free-standing 2H-WSe$_2$ monolayer with an adsorbed Co atom
functional: r2SCAN+rVV10
remark: not checked against measurements
binding energy of the free neutral atom to the sheet (positive if bound): 1.72 eV

AlH$_3$/Al$_3$Sc(111) with mixed Al/Sc termination
functional: rev-vdW-DF2
remark: this method missed its lab check; some starts fell apart, so it may be short-lived
E$_{ads}$ (negative if bound): -1.92 eV
formation energy from bulk Al and gaseous H$_2$: -0.54 eV

diamond cubic silicon (Fd$\bar{3}$m), vacancy, global-minimum configuration found for each charge state
functional: DFT-HSE06
variation in defect formation energy with Fermi level at the top of the valence band, charge state +2, isotropic volume change of -1.5%: -48 meV
variation in defect formation energy with Fermi level at the top of the valence band, charge state +2, isotropic volume change of +1.5%: 20 meV
change in defect formation energy at -2% biaxial strain in the (001) plane, most favorable orientation, charge state +2, Fermi level at the VBM: 32 meV
formation enthalpy change of the defect in charge state +2 with uniaxial loading along [110] to +1% strain, preferred orientation, Fermi energy at the valence-band edge: 78 meV

the gas-phase reaction ZrBr(OMe)3 → ZrBr(OMe)2 + OMe
functional: ωB97M(2)//PBE0-D3(BJ)
remark: not checked against measurements
DH_298 (bond dissociation enthalpy): 474.4 kJ/mol

gaseous C6H5F, name: fluorobenzene
functional: r2SCAN-D4//ωB97X-D3(BJ)
remark: this method's mean absolute error is over its lab check's limit
vertical IE: 9.15 eV

gaseous RuO3F2⁻, doublet, anion of: difluorotrioxoruthenium
functional: ωB97X-D3(BJ)
Ru Hirshfeld charge: 0.82 e
lowest Hirshfeld partial charge on any O atom: -0.34 e
highest q$_{Hirshfeld}$ among the O atoms: -0.32 e
Hirshfeld net atomic charge on each fluorine: -0.40 e
Hirshfeld spin population on the Ru atom: 0.41
lowest Hirshfeld spin population on a single O atom: -0.39

Be-doped InP (F-43m, 3.1×10²⁰ cm⁻³, 1.56% of In sites substituted), neutral dopant repeated periodically, cell clamped at the dopant-free r2SCAN+rVV10 lattice, SO coupling ignored
functional: TASK on r2SCAN geometries
remark: the same calculation in HSE06 missed its lab check
calculated dopant-induced band-gap change ΔE$_g$ between host-derived band edges: -0.003 eV

metal–insulator–metal stack of o-Hf$_{0.5}$Zr$_{0.5}$O$_2$ with W(001) as both electrodes, O atom (bonded to 1 Zr at 1.90 Å and 1 W at 1.91 Å with an angle of 142°; 1.7 Å into the orthorhombic Hf0.5Zr0.5O2 from the electrode's outer plane that the polarization points away from) in a stack
functional: LAK ΔSCF on r2SCAN geometries
remark: atoms' shifts narrowly missed their lab check; one small model of the interface; the shift's zero is unsure by a few tenths of an eV
O 1s core-level shift (CLS) from the BE averaged over sites in orthorhombic Hf$_{0.5}$Zr$_{0.5}$O$_2$ between 3 and 5.5 Å from the metal: -0.25 eV